First-principles data

Formula; Space group; System; observed; Method; Remark; Result
LaCu2SiAs; I4mm; -; -; DFT (LDA); -; mean density of states in a window of roughly ±0.2 eV centred on E_F 0.333 states/eV per atom
GeNb2SiSb2; P-4m2; -; -; r2SCAN+D3(BJ); -; mean density of states in a window of roughly ±0.2 eV centred on E_F 0.173 states/eV per atom
Ti3Ru; Cmcm; -; -; DFT-PBEsol; -; atomic volume 15 A^3/atom
Pb5SnS4Se2; P-3m1; +1.2% biaxial strain in the (11-20) plane; -; r2SCAN+rVV10; -; atomic volume 27 A^3/atom
LaZnPO; R-3m; -; "LaZnPO (phase not stated): optical gap = 1.7 eV (direct allowed; weak absorption tail below 3 eV, assigned with bulk data and calculations, optical absorption)"; DFT-HSE06; -; theoretical VBM–CBM gap 2.0 eV
GeHfO3; R3m; -; -; DFT-PBEsol; -; "m_h* (harmonic average over directions) 1.387 m_0; Hill shear modulus 46.24 GPa; Young's modulus (Voigt–Reuss–Hill average) 123.5 GPa; highest zone-center phonon frequency of the computed cell 808.3 cm⁻¹; Poisson's ratio (Voigt–Reuss–Hill average) 0.335; isotropic aggregate V_P 5.119 km s⁻¹"
Mn8CN; Fm-3m; -; -; OFR2; -; theoretical VBM–CBM gap 0.0 eV
LiCdAlS3; Cm; -; -; DFT-PBEsol; -; atomic volume 21 A^3/atom
AgCd2GaTe4; I-42m; -; -; PET-OMat-S (machine-learned potential); -; atomic volume 34 A^3/atom
chalcopyrite zinc tin phosphide; -; -; formation enthalpy = -86.6 kJ/mol, or -0.224 eV/atom; DFT-HSE06; -; E_form -0.3 eV atom⁻¹
MgZnGeO4; Imma; -; -; DFT-r2SCAN; -; "highest zone-center phonon frequency of the computed cell 763.7 cm⁻¹; excess enthalpy over a mechanical mixture of Fd-3m Mg2GeO4 and Fd-3m Zn2GeO4 -3.430 meV per atom"
Sc2InSe; R-3m; -; -; DFT-HSE06; doubtful: it includes the strain energy of another functional's geometry; E_form -1.1 eV atom⁻¹
Mg2Hg2Se3Te; P3m1; -; -; DFT-HSE06; -; theoretical VBM–CBM gap 0.8 eV
GaAl4PAs4; Imm2; -; -; DFT-PBEsol; -; bulk modulus 74 GPa
W2Mo2Si7Ge; I4mm; -; -; optB88-vdW; -; atomic volume 14 A^3/atom
Ti2SiC MAX phase; -; -; -; r2SCAN+SOC; -; E_form -0.9 eV atom⁻¹
diplatinum silicide; I4/mmm; +2% uniaxial strain along [001], other dimensions held; -; r2SCAN+SOC; -; "mean density of states in a window of roughly ±0.2 eV centred on E_F 0.244 states/eV per atom; mean magnitude of the group velocity on the Fermi surface 10.38 10⁵ m/s; E(ε) − E(0) 5.479 meV per atom; tension-positive uniaxial stress 5.516 GPa"
Ra2SrCaBr8; C2/m; +3% uniaxial strain along [010]; -; HISS; -; "theoretical lowest direct bandgap 5.831 eV; E(ε) − E(0) 1.550 meV per atom; tension-positive uniaxial stress 0.474 GPa"
Nb5Mo; Cmmm; -; -; DFT-PBEsol; without LO-TO splitting; maximum zone-center phonon frequency (no LO-TO splitting) 236 cm⁻¹
HZO; P-4m2; at 2.5 GPa; -; DFT-HSE06; -; theoretical lowest direct bandgap 5.830 eV
La2HfZrO7; Cm; at 10 GPa; -; DFT-r2SCAN; -; "lowest zone-center optical phonon frequency (negative if imaginary) 103.3 cm⁻¹; average high-frequency dielectric constant 4.836; n_∞ (orientational average) 2.199"
MgHg2Sn2Se5; R3m; -; -; DFT-r2SCAN; -; mean density of states in a window of roughly ±0.2 eV centred on E_F 0.178 states/eV per atom
W3Te5S; Cm; -; -; r2SCAN+rVV10; -; "lattice parameter a 6.024 Å; b 10.43 Å; c-axis lattice parameter 7.371 Å; D_calc 9.079 g/cc; average nearest-neighbor distance 2.582 Å; β (conventional cell) 105.2 degrees"
zinc molybdate; P2/c; +3% uniaxial strain along [001]; -; DFT-HSE06; -; "maximum distance from O to its first-shell neighbors 2.176 Å; ⟨ε_⊥⟩ -1.167 %"